{"compound": "Na₃Fr₂I₅", "space_group": "C2/m", "system": "(010) facet, 7.4 Å thick", "method": "DFT-r2SCAN", "theoretical band gap [eV]": 3.68}
{"compound": "Au₂SrBa₄O₈", "space_group": "I4/mmm", "system": "neutral antisite strontium on the barium sublattice (SrBa), simulation box of 30 atoms", "method": "r2SCAN0", "theoretical largest energy gap near the Fermi level [eV]": 3.796, "theoretical gap between the highest occupied and lowest unoccupied levels [eV]": 3.796}
{"compound": "Zr₅NO₂", "space_group": "C2/c", "method": "r2SCAN+rVV10", "mean atomic volume [Å³/atom]": 14.9}
{"compound": "Mg2Ni3B", "space_group": "R-3m", "system": "neutral Ni-on-Mg antisite, 24-atom cell, from the pure elements", "method": "DFT-HSE06", "remark": "doubtful: it includes the strain energy of another functional's geometry", "energy of formation [eV]": 1.09}